rVV10 gives orthorhombic C2N2Se [No. 64] a theoretical band gap E_g of 3.41 eV.